| Crystal | Space group | Case | Method | Result |
|---|---|---|---|---|
| Co<sub>2</sub>Ir | C2/m | (001) face, film 5.8 angstroms in thickness | PBEsol | magnetization M 1.3 μB/atom |
| CrO<sub>6</sub>OsTl | P312 | (11-20) face, film 7.6 angstroms in thickness | HISS | largest local magnetic moment (spin contribution) 1.890 μB |
| MoPd<sub>6</sub>Ti | Pmm2 | neutral molybdenum-site vacancy, 32-atom cell, chemical potentials of the pure elements | PBEsol | E<sub>form</sub> 1.6 eV |
| Al<sub>3</sub>AuRu<sub>2</sub> | P4/mmm | (110) face, film 4.3 angstroms in thickness | HSE06 | DOS near E<sub>F</sub> (about ±0.2 eV) 0.447 states/eV per atom |